Calculated properties

LDA predicts that Sb substituting for Mg (site 3 of 3) in CdMg₅Te₆ (space group C2, #5) (on 1 of 15 sublattice sites) has a calculated largest energy gap near the Fermi level of 0.375 eV and a calculated energy separation between the highest filled and lowest empty states of 0.000 eV.